Calculated properties

At the r2SCAN+rVV10 level, rock salt AlN with Zn on 8.33% of the cation sites and Sn on 8.33% of the cation sites (stress-free, one quasi-random Al40Zn4Sn4N48 cell) shows an effective coordination number of Al of 5.9, a mean bond length of Al of 2.037 Å, an effective coordination number of Sn of 6.0, a mean bond length of Sn of 2.120 Å, an effective coordination number of Zn of 5.8 and a mean bond length of Zn of 2.137 Å.